DFT-r2SCAN run on low-density amorphous structure of InGaZnO₄ at 5.53 grams per cubic centimetre, In atom (with a share of the trapped electrons; neighbours O at 2.06, 2.13, 2.29 and 2.40 Å; nearest metal In at 2.76 Å; 2.03 Å from the defect) at an O vacancy (charge 0; the missing O was bonded to 4 In; nearest metals In at 2.0 Å, In at 2.1 Å, In at 2.5 Å, In at 2.5 Å and Ga at 3.5 Å) (remark: a learned potential made the glass) finished: gain of s electrons in the atom's sphere (relative to the same atom without the defect) = 0.11